DFT results

rev-vdW-DF2//r2SCAN+rVV10 predicts that the reaction [I]* + Ru(EtCp)2 → EtCp* + [I]Ru(EtCp)* (Ru(EtCp)2 = bis(ethylcyclopentadienyl)ruthenium) at a full inhibitor layer of iodoethane (bound by EtI → C2H5* + I*; 1.7 per nm²), less one molecule per cell, on clean (100) surface of TiN (1.78 nm² cell) (remark: not checked against measurements) has a TS energy relative to separated reactants of 0.66 eV, an E<sub>a</sub> from the adsorbed state of 2.00 eV, a reaction energy with the products still adsorbed, referenced to the separated reactants of -0.05 eV and a ΔE<sub>r</sub> for non-interacting reactants going to non-interacting products of 1.91 eV.
optB88-vdW//r2SCAN+rVV10 gives the reaction [CHO2]* + Ru(tmm)(CO)3 → [CHO2]Ru(tmm)(CO)2* + CO (Ru(tmm)(CO)3 = tricarbonyl(trimethylenemethane)ruthenium) at a full inhibitor layer of HCOOH (bound by HCOOH → CHO2* + ½ H2; 6.7 per nm²), less one molecule per cell, on clean (111) surface of copper (1.48 nm² cell) (remark: not checked against measurements) a TS energy relative to separated reactants of 0.73 eV, an E<sub>a</sub> from the adsorbed state of 1.62 eV, a reaction energy with the products still adsorbed, referenced to the separated reactants of -0.04 eV and a ΔE<sub>r</sub> for non-interacting reactants going to non-interacting products of 0.73 eV.
r2SCAN+rVV10 predicts that the reaction O-H* + ZrCl4 → O-ZrCl3* + HCl at a full inhibitor layer of aniline (bound by aniline + OH* → C6H6N* + H2O; 4.2 per nm²) on amorphous HfO<sub>2</sub> with 6.7 OH/nm² (1.19 nm² cell) (remark: not checked against measurements; one patch of a glass that a learned potential made) has a TS energy relative to separated reactants of 0.56 eV, an E<sub>a</sub> from the adsorbed state of 1.21 eV, an inhibitor-induced shift in transition-state energy (inhibited minus uninhibited surface, each at its best site) of 2.24 eV, a reaction energy with the products still adsorbed, referenced to the separated reactants of -0.65 eV and a ΔE<sub>r</sub> for non-interacting reactants going to non-interacting products of -0.38 eV.
optB88-vdW//r2SCAN+rVV10 predicts that the reaction Ru(EtCp)2 → C14H17Ru* + H* (by C-H scission, with the H going to the surface's O; Ru(EtCp)2 = bis(ethylcyclopentadienyl)ruthenium) at a full inhibitor layer of butanethiol (bound by BuSH → C4H9S* + ½ H2; 5.7 per nm²), less one molecule per cell, on ruthenium (0001) surface with an ordered (2×2) oxygen adlayer in hcp hollows at 1/4 monolayer coverage (1.76 nm² cell) (remark: not checked against measurements; from a constrained structure, not a true saddle; the inhibitors move aside, over an unknown barrier; the reference layer relaxed to a lower form) has a TS energy relative to separated reactants of 2.92 eV, an E<sub>a</sub> from the adsorbed state of 3.73 eV and an inhibitor-induced shift in transition-state energy (inhibited minus uninhibited surface, each at its best site) of 3.63 eV.